Computed values

rev-vdW-DF2 gives chlorine transfer to the surface (AlCl3* → AlCl2* + Cl*) on Al-terminated Al3Ta(110) with an initial Al adatom density of 17.2 nm⁻² (1.4 nm² cell) (remark: the saddle has no imaginary mode on a rigid slab) a Al-Cl distance in the transition state (breaking bond) of 4.30 Å, a net Bader charge on the adsorbate in the transition state of -1.35 e and a zero-point correction to the forward barrier of -0.01 eV.